Calculated properties

1. Sc5AlN6 in C2/m: PET-MAD-S 1.6 (machine-learned potential) cell volume per atom 11 A^3/atom